A Ga atom (neighbours O at 1.81, 1.82 and 1.92 Å; H at 1.66 Å; nearest metal Zn at 3.05 Å; 1.66 Å from the defect) at an O vacancy holding two H (charge 0; as two H on metals; the missing O was bonded to 2 In and 1 Ga; nearest metals Ga at 1.9 Å, In at 2.0 Å, In at 2.5 Å, Zn at 3.1 Å and Ga at 3.4 Å) in non-crystalline InGaZnO$_4$ formed by cooling at 3 kelvin per picosecond was studied in LAK on r2SCAN geometries (remark: such values missed their lab check; a learned potential made the glass), where its quadrupole coupling C_Q of ⁷¹Ga equals -17.8 MHz and its field-gradient asymmetry η equals 0.47.